Computed values

CuF6Ge in P-1 was studied in PBEsol (remark: doubtful), where its hole mass (harmonic mean over directions) equals 7.546 m_e.
Within HSE06, P2Te5 in Fdd2 is found to have a theoretical band gap of 1.00 eV.
Within PBEsol, CdB2GeO6 in R-3 (on the lattice of MgB2GeO6) (remark: without LO-TO splitting) is found to have a highest zone-center phonon of 1325 cm⁻¹.
Lu2Te3 in P21/m was studied in rev-vdW-DF2 (remark: doubtful: it includes the strain energy of another functional's geometry), where its formation energy equals -1.28 eV per atom.